Within r2SCAN meta-GGA, UAu<sub>4</sub>Al (No. 216) is found to have a net spin moment of 0.5 μB per atom.